{"compound": "aqueous [Sn(NH2OH)(OH)4(H2O)] complex", "system": "octahedral, singlet, ligand bound by 1 amine N, protonated at O on N; ligand, in any protonation state: hydroxylamine", "method": "ωB97M-V/SMD//B3LYP-D4 with 12 explicit outer waters", "summed IAO partial charge of the outer waters [e]": -0.12}
{"compound": "aqueous [MgCl(OH)(H2O)4] complex", "system": "octahedral, singlet", "method": "ωB97M-V/SMD//B3LYP-D4 with 12 explicit outer waters", "summed IAO partial charge of the outer waters [e]": -0.05}